Calculated properties

Crystal & Space group & System & Theory & Result \\
\hline
triclinic Nb$_2$MoO$_7$ & P1, No. 1 & - & r2SCAN+rVV10 & volume 12 Å^3/atom \\
tetragonal LuCr$_2$Ga$_4$ & I4/mmm, No. 139 & (001) surface plane & r2SCAN meta-GGA & work function 3.8 eV \\
Co7Zn & Fm-3m & (331) surface & r2SCAN meta-GGA & E$_{surf}$ 2.4 J m-2 \\
tetragonal NiBO$_2$ & I$\bar{4}$2d, No. 122 & - & r2SCAN+U & calculated minimum direct band gap 1.40 eV \\